DFT results

When oxygen vacancy near the a-SiO2/a-InGaZnO4 interface (4.3 Å from interface 2 in a-InGaZnO4, coordinated by 4 Zn) is calculated with HSE (remark: one site in one model; shallow levels aren't counted; a nearby site is lower; a lower state of another sort isn't counted; a lower structure may be missing), the only stable charge state within the gap of amorphous InGaZnO4 is 2 e.
When an O vacancy near the interface of amorphous Al2O3 on amorphous InGaZnO4 (0.4 Å into the amorphous Al2O3 from interface 2) is calculated with TASK (remark: one site in one model; shallow levels aren't counted; includes a wider rearrangement of the stack; a lower structure may be missing), the only stable charge state within the gap of amorphous InGaZnO4 is 2 e.